Simulation summary

CdI2 in R-3m, #166; LDA; average ε∞: 5.573; static refractive index n(0) averaged over directions: 2.361; Δn (ne − no): -0.196; vs measured: CdI2 (phase not stated): electronic permittivity 4.3 (along c, infrared reflectivity), refractive index 2.7 (at 600 nm), size of the birefringence 0.2 (single crystal, at 650 nm, approximate, uniaxial negative)